Calculated properties

VBr3 [P63/mcm] by r²SCAN+U -> computed least direct gap 1.39 eV
Ba2NiTiO6 [R-3m] by DFT (r2SCAN) -> computed least direct gap 1.23 eV
NaLuHf2O4F4 [I-42m] by hybrid DFT (HSE06) -> computed least direct gap 6.97 eV
BaAg2TiS4 [I-42m] by hybrid DFT (HSE06) -> computed least direct gap 1.45 eV
UGeO4 [I41/amd] by DFT (r2SCAN) -> computed least direct gap 0.79 eV
EuGaO3 [Pnma] by DFT (r2SCAN) -> computed least direct gap 0.51 eV
KNaCaBr4 [Imma] by DFT (r2SCAN) -> computed least direct gap 4.93 eV
Cs3Li3As2 [R-3m] by hybrid DFT (HSE06) -> computed least direct gap 2.17 eV